DFT results

compound; space group; case; functional; remark; result
the gas-phase reaction AlMeCl2(PH3) → AlMeCl2 + PH3; -; -; a collision-limit estimate on PBE0-D3(BJ); not checked against measurements; "maximum possible log10 k∞ at 200 °C, k∞ in s⁻¹ 9.5; maximum possible log10 k∞ at 300 °C, k∞ in s⁻¹ 10.8; maximum possible log10 k∞ at 400 °C, k∞ in s⁻¹ 11.7"
reaction of adsorbed cyclo[C(CHCH2)CHCHCHCH] with adsorbed O to adsorbed cyclo[C(CHCH)CHCHCHCH] and OH on Ru(10-11); -; -; harmonic transition-state theory on rev-vdW-DF2; this method missed its lab check on barriers; "log10 of the forward rate constant in site⁻¹ s⁻¹ at 200 °C and unit coverages 0.3; log10 of the forward rate constant in site⁻¹ s⁻¹ at 300 °C and unit coverages 2.5; log10 of the forward rate constant in site⁻¹ s⁻¹ at 400 °C and unit coverages 4.1; log10 of the reverse rate constant in s⁻¹ at 300 °C, per site at unit coverages 4.9"
m-ZrO2; -; C at an interstitial site, charge +3, spin 1/2, about C1 symmetry, nucleus: Zr with 7 O at 2.03 to 2.25 Å and 1 C at 2.65 Å, 2.65 Å from the atom with the most spin; PBEsol on HSE06 geometries; "this charge is never the stable one; the sign means little, as η is near 1"; ⁹¹Zr quadrupole coupling constant C_Q -35.3 MHz
a-InGaZnO4 obtained at a quenching rate of 270 K ps⁻¹; -; O atom (bonded to 2 In and 2 Zn at 1.90 to 2.28 Å) (the lower in coupling of 2 such), sample 6, generated by quenching, no defect introduced; r2SCAN; "such values missed their lab check; a learned potential made the glass"; "oxygen-17 quadrupolar coupling C_Q -3.85 MHz; quadrupolar asymmetry 0.27"
bare W(110); -; "(cyclopentadienyl)tris(dimethylamido)hafnium adsorbed on a full inhibitor layer of methanesulfonic acid (bound by MeSO3H → CH3SO3* + ½ H2; 6.1 per nm²), less one molecule per cell,, 1.48 nm² cell, gas at 10 Pa"; transition-state theory on rev-vdW-DF2//r2SCAN+rVV10; "not checked against measurements; with estimated vibrations"; log10 of the equilibrium fractional coverage by the intact molecule at 250 °C, ignoring reactions -9.3
interstitial H in amorphous In-Ga oxide (In:Ga = 3:1); -; 180-atom sample no. 1; HSE06; "a learned potential made the glass; the activation energy is too high, to judge by measurements"; percolation barrier for migration, referenced to the deepest site, charge +1 1.32 eV
single In atom adsorbed on Co(0001); -; -; r2SCAN+rVV10; this method missed its lab check on metal adatoms; adatom binding energy relative to the free atom (negative = bound) -3.200 eV
the gas-phase dissociative ionization e⁻ + GeCl4(NHMe2) → GeCl3(NHMe2)⁺ + Cl + 2 e⁻; -; -; PBE0-D3(BJ)//ωB97X-D3(BJ); not checked against measurements; thermodynamic energy threshold E_thr at 0 K 9.36 eV
aqueous conversion of [NiF4(H2O)2]²⁻ (distorted octahedral, triplet) to [NiF4]²⁻ (tetrahedral, triplet); -; reaction balanced with liquid water; LC-ωPBE-D3(BJ)/SMD//B3LYP-D4 with no outer waters; "not checked against measurements; a species may have a lower form"; ΔG⦵ at 25 °C -4.1 kJ mol⁻¹
YRu4Sn6; I-42m, No. 121; at the r2SCAN equilibrium geometry; PBEsol; -; "resistivity–mean free path product for transport along a, constant-λ approximation 41.9 ×10⁻¹⁶ Ω m²; ρ₀λ product along c (constant mean free path approximation) 34.3 ×10⁻¹⁶ Ω m²; ρ_0λ from the directionally averaged conductivity in the constant-mean-free-path approximation 39.0 ×10⁻¹⁶ Ω m²"
Ga2O3 with an amorphous structure; -; "Ga atom (bonded to 4 O; 3.77 Å from the defect) at an O vacancy holding one H (charge -1; as H on metal; the missing O was bonded to 3 Ga; nearest metals Ga at 1.3 Å, Ga at 1.8 Å, Ga at 2.5 Å, Ga at 3.0 Å and Ga at 3.1 Å)"; HSE06 on r2SCAN geometries; "such values missed their lab check; a learned potential made the glass; metals trap two of the electrons, and in HSE06 such forms are almost never as stable as charge +1"; ⁷¹Ga quadrupole coupling constant (C_Q) 12.5 MHz
HfO2; Pca21; interstitial Ta, with the pure elements as reservoirs; HSE06; "a lower state may be missing; a hybrid suits this metal reservoir poorly; not checked against measurements"; "formation energy with the Fermi level at midgap 4.73 eV; thermodynamically stable charge state at E_F = E_VBM + E_g/2 4 e; formation energy in the +4 charge state with the Fermi level at the valence band maximum -7.41 eV; formation energy in the +3 charge state with the Fermi level at the valence band maximum -4.28 eV; formation energy in the +2 charge state with the Fermi level at the valence band maximum -0.77 eV; formation energy in the +1 charge state with the Fermi level at the valence band maximum 2.84 eV"